Computed values

Within r2SCAN+U, the (001) Tutton salt K2Ni(SO4)2·6H2O surface (terminated by H over a half-occupied layer of H, OH, 2 O, KH and SO2H) is found to have an on-site magnetic moment μ of the outermost Ni atoms of 1.73 Bohr magnetons.
Within DFT (r2SCAN), a random alloy of Ti0.75Mg0.25B2 (P6/mmm) is found to have a formation enthalpy of -0.84 eV per atom.
the (10-12) Zr2N2Se surface (P63/mmc) (terminated by Zr over N, from the bulk band edges) was studied in DFT (r2SCAN), where its E_vac − E_VBM equals 4.08 eV.
V3SrO7 (Pnma) was studied in r2SCAN+U, where its V–O nearest-neighbor distance equals 1.61 angstrom and its Sr–O nearest-neighbor distance equals 2.45 angstrom.
Within r2SCAN+rVV10, the (100) Bi2La6Sb3Se surface (C2/m) (terminated by La2BiSb over La2SbSe) is found to have a surface formation energy of 0.65 J m-2.
Within r2SCAN with HSE06 band edges, Mg on Sc's site in Sc3InS6 (R3) (site 3a at 0 0 0) (remark: further charges may be stable) is found to have a (3+/−) level relative to the valence band maximum of 0.34 eV and a (3+/−) level's depth below the conduction band minimum of 2.07 eV.
A holmium-for-lead substitution in Ti2ZrPb3O9 (Cm) (Wyckoff position 2a at (0, 0, 0), chemical potentials most favourable to the defect) was studied in r2SCAN with HSE06 band edges (remark: further charges may be stable), where its formation energy (charge +1, Fermi level at VBM) equals -1.36 eV.
the (110) C10H10N8Ni surface (P-1) (terminated by H over a half-occupied layer of C6H4N6, C, HN, C, H, Ni, H, N, CHN, H, CH, C3HN2, C3HN2, CH, H, CHN, N, H, Ni, H, C, HN, C, H, C6H4N6, H, C and N, from the bulk band edges) was studied in hybrid DFT (HSE06), where its E_vac − E_CBM equals 2.79 eV.
Within DFT (r2SCAN), the (115) surface of V6O13 (Fmmm) (ending in 5 O over V) is found to have an E_vac − E_F of 5.47 eV.
Within hybrid DFT (HSE06), the (001) ZnCdGe2P4 surface (I-4) (terminated by a half-occupied layer of P over ZnGe, from the bulk band edges) is found to have an E_vac − E_VBM of 5.87 eV.
A gallium-site vacancy paired with a boron-for-gallium substitution in wurtzite GaN (P63mc) was studied in DFT (r2SCAN) (remark: B_Ga–v_Ga(+2) can rearrange into a lower defect; the host may rearrange around B_Ga–v_Ga(+2); B_Ga–v_Ga can rearrange into a lower defect), where its (2+/+) level relative to the valence band maximum equals -0.47 eV.
the (100) perovskite FeDyO3 surface (terminated by 2 O over Dy) was studied in r2SCAN+U, where its surface formation energy equals 1.41 J m-2.
A tin-for-tungsten substitution in 2H-WSe2 (P63/mmc) was studied in hybrid DFT (HSE06), where its (+/0) level relative to the valence band maximum equals 0.07 eV, its (+/0) level's depth below the conduction band minimum equals 1.45 eV, its (0/−) level relative to the valence band maximum equals 0.60 eV, its (0/−) level's depth below the conduction band minimum equals 0.93 eV, its (−/2−) level relative to the valence band maximum equals 1.16 eV and its (−/2−) level's depth below the conduction band minimum equals 0.36 eV.
Rh and Sr on each other's sites in RhSr4O6 (R-3c) (charge: 0) was studied in DFT (r2SCAN), where its total energy change on exchanging the positions of two nearby atoms equals 2.86 eV.
Within r2SCAN+rVV10 with HSE06 band edges, O on As's site in BeCdSn2As4 (I-4) is found to have a (+/0) level relative to the valence band maximum of 0.00 eV, a (+/0) level's depth below the conduction band minimum of 0.83 eV, a (0/−) level relative to the valence band maximum of 0.20 eV and a (0/−) level's depth below the conduction band minimum of 0.64 eV.
Within DFT (r2SCAN), Mn3NbP6O24 (R3) is found to have a formation enthalpy of -2.23 eV per atom.